Compound  Symmetry  Theory  Remark  Total magnetic moment per atom [μB per atom]  experimental value
CsMnO4 (caesium permanganate)  Pnma, #62  r2SCAN+U  -  0.00  -
CsMnSb2 (cesium manganese antimonide)  I4/mmm, #139  PBE  -  0.00  -
FeNi3P2  Pn-3m  r2SCAN  -  0.00  -
ordered Na0.5Li0.5BO2  R3, #146  r2SCAN+rVV10  -  0.00  -
MnAu2 intermetallic  Pnma, #62  r2SCAN  -  0.00  MnAu2 (I4/mmm): saturation moment per atom 1.16 μB (in a saturating field, field-induced ferromagnetic state, above 20 kOe)
CaAcF5  P4/mmm  r2SCAN  -  0.00  -
Li6Ca3Mg2O8 (lithium calcium magnesium oxide)  R-3m, #166  r2SCAN  -  0.00  -
CrBe4Al intermetallic  R3m, #160  PBEsol  -  0.00  -
GdRh2Zn intermetallic  Fm-3m, #225  PBE  -  0.00  -
Fe3Al2Si3O12  Ia-3d, #230  r2SCAN+U  the magnetic order is undecided  0.00  -
LuYB4 (lutetium yttrium boride)  P6/mmm, #191  r2SCAN  -  0.00  -
CdTe (cadmium(II) telluride)  P4/nmm, #129  r2SCAN+rVV10  -  0.00  -